Simulation summary

orthorhombic vanadium manganese tin antimonide (VMn₅Sn₁₀Sb₂) (No. 22)
functional: DFT-HSE06
calculated Eg: 0.00 eV

cubic TiW₂Al intermetallic (No. 225)
functional: DFT-PBEsol
ρ_calc: 12.05 g/cm3
E_compound − E_competing phases: 442 meV per atom
total DOS at the Fermi energy: 1.61 per eV per atom

monoclinic CuAlGe₂P₄ (No. 7)
functional: DFT-r2SCAN
formation energy per atom: -0.28 eV/atom

orthorhombic manganese iron aluminum silicide (MnFeAl₃Si) (No. 38)
functional: DFT-r2SCAN
bulk elastic modulus: 153 GPa

tetragonal Zr₃Rh₂In₂ intermetallic (No. 139)
functional: DFT-PBEsol
magnetization M: 0.00 μ_B/atom

orthorhombic LiZn₆IO₄F₁₂ (No. 47)
functional: r2SCAN+rVV10
bulk elastic modulus: 108 GPa

triclinic GdIn₁₁Ge₆Te₃₅Se (No. 1)
functional: r2SCAN+rVV10
formation energy per atom: -0.21 eV/atom

monoclinic MoZn₄In₈Sn₃Sb₁₅Te (No. 8)
functional: r2SCAN+rVV10
remark: the magnetic order is undecided
magnetization M: 0.09 μ_B/atom

rhombohedral dysprosium oxide (Dy₂O₃) (No. 166)
functional: DFT-r2SCAN
modulus of rigidity: 45 GPa
E-modulus: 123 GPa
lab value: Dy2O3 (Ia-3): shear modulus 65 GPa (ceramic, 298 K, extrapolated to zero porosity), Young's modulus 170.5 GPa (ceramic, pore-free)

Os3Ga2As5 (I-43m)
functional: DFT-r2SCAN
bulk elastic modulus: 176 GPa

tetragonal lanthanum molybdenum oxide (La₂MoO₆) (No. 142)
functional: DFT-r2SCAN
modulus of rigidity: 48 GPa
E-modulus: 125 GPa

(0001) trigonal Ga₂GeTe₂ surface (No. 164)
functional: r2SCAN+rVV10
surface energy: 0.12 J/m^2

monoclinic SnC₂O₄ (No. 15)
functional: r2SCAN+rVV10
magnetization M: 0.00 μ_B/atom

Sn4SbTe2 (R-3m)
functional: DFT-r2SCAN
modulus of rigidity: 24 GPa
E-modulus: 60 GPa

tetragonal Cd₂GeTe₄ (No. 111)
functional: r2SCAN+rVV10
ρ_calc: 5.66 g/cm3
E_compound − E_competing phases: 35 meV per atom
cohesive energy (E_coh): 2.67 eV/atom

La2CoCuGe2N2 (P-4m2), (111) surface
functional: DFT-r2SCAN
remark: on (111), with the saddle 0.15 eV below the gas
Ea(NH₃(g) dissociative adsorption, r2SCAN): 0.00 eV